First-principles data

Compound, Space group, Method, Remark, "E_mix (ref. WTe3 and WSe3, both Cmcm) [meV per atom]"
Se1 Te5 W2, P1, PET-OMAD-S (machine-learned potential), doubtful: it includes the strain energy of another functional's geometry, 9.615